Calculated properties

We ran RPBE on rescaled rev-vdW-DF2 geometries on Br substituting for one Si atom at a depth of 0.7 Å in Si/Ti-terminated TiSi(210) (axes b < c < a, Br relaxes off the site) (remark: the same calculation in rev-vdW-DF2 missed its lab check on pure metals) and found that its substitution energy (Br taken from gaseous HBr minus ½ H2, Si returned to solid Si) is 0.65 eV and its segregation energy (from the like site 5.0 Å deep, negative if this site is favored) is -2.97 eV.

When the (C_B–V_B) defect complex in BN (space group F-43m) (charge 0, spin 1, about Cs symmetry, nucleus: B with 4 N at 1.51 to 1.58 Å, 1.51 Å from the atom with the most spin) is calculated with HSE06 (remark: in a test radical the isotropic part was over 25% off the all-electron value), the principal ¹¹B hyperfine value (smallest in size) is -6.25 MHz, the principal ¹¹B hyperfine value (middle in size) is -9.35 MHz, the principal ¹¹B hyperfine value (largest in size) is -10.1 MHz and the core-polarization part of the isotropic ¹¹B hyperfine coupling is 0.93 MHz.

We ran r2SCAN on an O atom (neighbours In at 2.14 Å (which has 6 O), In at 2.16 Å (6 O), In at 2.17 Å (5 O), In at 2.21 Å (5 O); 3.04 Å from the defect) at an O vacancy (charge 0; the missing O was bonded to 3 In; nearest metals In at 2.3 Å, In at 2.3 Å, In at 2.4 Å, In at 2.8 Å and In at 3.2 Å) in amorphous InZnO_x (In/Zn = 5/1) (remark: not checked against measurements; a learned potential made the glass; with the core hole its sign may differ) and found that its initial-state O 1s binding-energy shift (relative to its element's mean in the defect-free film) is 0.21 eV and its initial-state O 1s binding-energy shift (relative to the same atom without the defect) is 0.50 eV.

We ran HSE06-D3(BJ) on r2SCAN+rVV10 geometries on the ZrSSe-on-SnS2 bilayer with the ZrSSe layer ordered Se-Zr-S upward, in the intermediate stacking midway between AbC AcB and AbC BaC (sites lettered from the bottom, anions in capitals, strained to a common lattice) (remark: not checked against measurements) and found that its electrostatic potential step (vacuum above minus below) is 28.6 mV.

When an O atom (of a hydroxyl; neighbours Ga at 1.97 Å (which has 4 O), In at 2.16 Å (5 O), Zn at 2.35 Å (5 O); H at 0.994 Å; 0.99 Å from the defect) at interstitial H (charge +1; as a hydroxyl; nearest metals Ga at 2.3 Å, In at 2.5 Å, Ga at 2.8 Å, In at 2.9 Å and Zn at 3.0 Å) in a-InGaZnO (In:Ga:Zn = 5:1:3) is calculated with HSE06 on r2SCAN geometries (remark: such values missed their lab check; a learned potential made the glass; includes a lasting rearrangement of the glass; the sign means little, as η is near 1), the quadrupole coupling C_Q of ¹⁷O is 3.98 MHz and the field-gradient asymmetry η is 0.91.

When a Zn atom (bonded to 4 O; 3.17 Å from the defect) at an O vacancy with one H 2.6 Å away (charge -1; as H on metal; the missing O was bonded to 3 In; the metals nearest to the vacant site are In at 1.9 Å, In at 2.2 Å, In at 2.3 Å, In at 2.9 Å and Zn at 3.2 Å) in a-InGaZnO (In:Ga:Zn = 10:1:1) is calculated with HSE06 on r2SCAN geometries (remark: such values missed their lab check; a learned potential made the glass; it may ionize in a larger cell; metals trap two of the electrons, and in HSE06 such forms are almost never as stable as charge +1), the quadrupole coupling C_Q of ⁶⁷Zn is -19.0 MHz.

When an In atom (bonded to 6 O at 2.13 to 2.32 Å) in amorphous In-Zn oxide (In:Zn = 1:2) (defect-free, quenched sample 7) is calculated with r2SCAN with semicore states (remark: such values missed their lab check, which had only other elements; a learned potential made the glass), the quadrupole coupling C_Q of ¹¹⁵In is -164 MHz.

When the reaction Al(CH3)* + H* → Al* + CH4* on Al-terminated NiAl(100) is calculated with harmonic transition-state theory on optB88-vdW//rev-vdW-DF2 (remark: the same calculation in rev-vdW-DF2 missed its lab check on barriers), the log10 of the forward rate constant in s⁻¹ (200 °C, per site at unit coverages) is -8.6, the log10 of the forward rate constant in s⁻¹ (300 °C, per site at unit coverages) is -4.9, the log10 of the forward rate constant in s⁻¹ (400 °C, per site at unit coverages) is -2.3 and the log10 of the backward rate constant in s⁻¹ (300 °C, per site at unit coverages) is -1.2.

When gaseous ScBr3 (name: scandium tribromide) is calculated with G0W0@ωB97X-D3(BJ)//ωB97X-D3(BJ) (remark: not checked against measurements), the binding energy of occupied level 7 (counted from the highest, with levels of like energy grouped) is 24.0 eV.

We ran DD-PBE0 on HSE06 geometries on the (Be_Ga–V_Ga) defect complex in GaN (charge -1, spin 3/2, about C1 symmetry, nucleus: Ga with 4 N at 1.93 to 1.96 Å, 4.75 Å from the atom with the most spin) and found that its quadrupole coupling eQVzz/h of ⁶⁹Ga is 11.4 MHz and its net spin on the atom (in its Voronoi cell) is -0.004 electrons.

When a Ti atom (in C9H21O3Ti; bonded to 3 O, and to O of the surface) of the adsorbed product of the step O-SiMe3* + Ti(OiPr)4 → O-Ti(OiPr)3* + SiMe3(OiPr) (earlier: SiMe3(NMe2) binds at O-H and loses NMe2 as HNMe2) on α-cristobalite SiO2(101) with 4.9 single silanols per nm² (coverage 0.61 per nm²) is calculated with HSE06 ΔSCF on r2SCAN+rVV10 geometries (remark: its lab check passed, but had no case like this; its calibration, in a metal, may not carry over; the product may have lower forms; less sure for a transition metal in a compound), the core-level Ti 2p3/2 binding energy (from the vacuum level of the adsorbate-free surface, calibrated to one measured line) is 463.41 eV.

We ran r2SCAN-D4/SMD//B3LYP-D4 on the aqueous cleavage of the Si-O bond of SiF3-OSi(OH)3 (a cluster model of SiO2) by H2O2 (keeping its O-O bond) (3 further explicit waters, etchant at 1 mol/L, associative path) (remark: this method missed its lab check; the change with temperature is unreliable) and found that its log10 of the Eyring rate per bond in s⁻¹ (80 °C, 1 mol/L of etchant) is 4.4.

We ran r2SCAN on Cl at a vacancy trap on the N sublattice of Nb2N (space group P-31m) (the lowest of the inequivalent N sites, Cl next to 6 Nb) and found that its shortest Cl-Nb distance is 2.36 Å and its distance of Cl from the nearest ideal N site (a vacated one) is 0.00 Å.

When interstitial Mn in alpha-SnO (space group P4/nmm) is calculated with r2SCAN+rVV10, the distance from the Mn atom to its nearest neighbour, O (charge +1) is 1.88 Å.

When the reaction AlH(CH3)2* → AlH(CH3)* + CH3* on Al-terminated RuAl(100) precovered with 2.5 (EtCp) per nm² (1.61 nm² cell) is calculated with r2SCAN+rVV10//rev-vdW-DF2 (remark: the same calculation in rev-vdW-DF2 missed its lab check on clean surfaces' barriers; the layer rearranges into a higher form than its reference, and a lower one may exist; the barrier may be too high, as the path starts above the reactants' lowest state; the search may have missed a lower arrangement of the layer; the barrier may be too low, as DFT didn't follow the whole path), the activation barrier from the adsorbed reactant is 2.10 eV and the reverse activation barrier from the separately adsorbed products is 1.48 eV.

When an ordered monolayer of the alcohol C8H18O (R-OH → RO* + ½ H2, R = octyl) on adsorbate-free Ni(111) surface (3.85 molecules per nm², 1 per cell) is calculated with rev-vdW-DF2 (remark: this kind of calculation missed its lab check), the monolayer thickness (from the uncoated surface's top atom to the molecules', not counting H) is 8.4 Å.